Task: estimate the ωB97M-V//ωB97X-D3(BJ) result for the pre-reactive complex for the protonolysis reaction Al(C2H5)3 + N2H4 → Al(NH2NH)(C2H5)2 + C2H6 in the gas phase (total electron spin 0) (remark: not checked against measurements).
Answer: H_rel (298 K, separated reactants as zero) -106.4 kJ mol⁻¹

Q: What does LAK give for substitutional N on the O site in the TiN(001)/m-ZrO2(010)/TiN(001) MIM stack, O-rich by 5.5 per nm² (interface 1, m-ZrO2 side, 7.3 Å from the electrode's surface plane, site bonded to 3 Zr, 9.2×10¹³ /cm²) (remark: one site in one model; not checked against measurements)?
A: The defect formation energy at the electrode Fermi level, referenced to N2 and O2 molecules is 4.17 eV.